Computed values

HSE06 on r²SCAN geometries gives MgZnO₂:Ce (space group Pmc2₁) with Ce substituting 6.25% of Zn, [Ce_Zn] = 1.3×10²¹ cm⁻³ (ordered alloy, periodic array of neutral dopants, at the undoped r2SCAN lattice, no spin-orbit coupling) (remark: not checked against measurements; one dopant per cell can't show mixed charge states) a number of free electrons donated by each dopant atom of 1.